Simulation summary

1. an O vacancy near the interface of monoclinic HfO2(001) on amorphous SiO2, 0.8 Å into the monoclinic HfO2 from interface 2, total charge 0, reaction: among the atoms of the O vacancy + H2, a step that forms Hf-H: r²SCAN+rVV10 (remark: one path at one site in one model; the start was held apart, and is no minimum; not checked against measurements) relative energy of the initial state (zero: separated neutral site and H2 gas molecule) -0.54 eV
2. near-interfacial V_O in an amorphous ZrO2/Al2O3 bilayer, both layers amorphous, 5.4 Å into the amorphous ZrO2 from interface 1, total charge 0, reaction: the O vacancy + H2 → 2 H on its cations: DFT-HSE06 (remark: one path at one site in one model; the start was held apart, and is no minimum; the H2 is bound to the site; not checked against measurements) relative energy of the initial state (zero: separated neutral site and H2 gas molecule) 0.13 eV